{"compound": "Zr3VC4", "space_group": "Pm-3m", "method": "DFT-PBEsol", "bulk modulus [GPa]": 245}
{"compound": "LiNbO3-type lithium tantalate", "system": "-1.2% biaxial strain in the (11-20) plane", "method": "vdW-DF-cx", "remark": "doubtful", "hole mass (harmonic mean over directions) [m_e]": 2.362}
{"compound": "KNa2PS4", "space_group": "I-42m", "method": "MACE-MPA-0 (machine-learned potential)", "remark": "without LO-TO splitting", "highest zone-center phonon frequency [cm⁻¹]": 498}
{"compound": "ordered Mg0.5Zn0.5O", "space_group": "P3m1", "system": "at 4 GPa", "method": "DFT-r2SCAN", "volume [Å³ per atom]": 11.5}
{"compound": "TlNbSn2", "space_group": "P63mc", "system": "on the lattice of TlNbGe2", "method": "DFT-PBEsol", "density of states within about 0.2 eV of the Fermi level [states/eV per atom]": 0.820}
{"compound": "SiGe", "space_group": "P63/mmc", "method": "DFT-PBEsol", "density [g/cm³]": 4.727, "mean distance to the nearest neighbour [Å]": 2.606, "lattice constant a [Å]": 3.723, "lattice constant c [Å]": 5.895, "shortest distance from Si to another atom [Å]": 2.606}
{"compound": "PtNi4Cu5", "space_group": "P4/mmm", "method": "DFT-PBEsol", "volume [Å³ per atom]": 11.4}
{"compound": "KB3C5", "space_group": "Amm2", "method": "DFT-PBEsol", "volume [Å³ per atom]": 14.1}
{"compound": "titanium dioxide-II", "system": "+1% biaxial strain in the (100) plane", "method": "DFT (LDA)", "calculated smallest direct gap [eV]": 2.580, "observed": "unstrained TiO2 (anatase, I41/amd): smallest direct gap = 3.5 eV"}
{"compound": "ordered Cd0.25Zn0.75Se0.5Te0.5", "space_group": "Pm", "method": "PET-OMAD-S (machine-learned potential)", "remark": "without LO-TO splitting", "highest zone-center phonon frequency [cm⁻¹]": 211}
{"compound": "LaFe2Si2", "space_group": "I4/mmm", "system": "on the lattice of LaRu2Si2", "method": "DFT-PBE", "mean distance to the nearest neighbour [Å]": 2.528, "mean distance from the Fe site to its 4 nearest neighbours [Å]": 2.341}
{"compound": "TiPtS2Se2", "space_group": "P2/m", "system": "on the lattice of ZrPtS2Se2", "method": "PBE+D3(BJ)", "mean distance to the nearest neighbour [Å]": 2.470, "mean distance from the Ti site to its 6 nearest neighbours [Å]": 2.505}